First-principles data

[PBE0@PBE] tetragonal gamma-AlLiO2, +0.8% biaxial strain parallel to (001): computed smallest direct gap = 7.145 eV
[MACE-MPA-0 (machine-learned potential)] Hg2SeTe [P-4m2]: energy of formation = -0.2 eV per atom